DFT results

1. RuAl2 (Fddd), -0.5% biaxial strain in the (100) plane: rev-vdW-DF2 lowest optical phonon at the zone centre (negative if imaginary) 125.9 cm⁻¹
2. trigonal VTi₂SiC₄ (P3m1), ε_[112̄0] = -0.5%, uniaxial: r2SCAN meta-GGA density of states within about 0.2 eV of the Fermi level 0.321 states/eV per atom, energy relative to the unstrained cell 0.221 meV/atom, uniaxial stress, positive in tension -1.205 GPa
3. cubic Ag₃VTe₄ (P4̄3m): HSE06 hybrid DFT lattice constant a 6.496 Å, density 5.362 g/cm³, mean distance to the nearest neighbour 2.638 Å
4. SrIn2I4 (C2/m): r2SCAN meta-GGA volume 44 Å³ per atom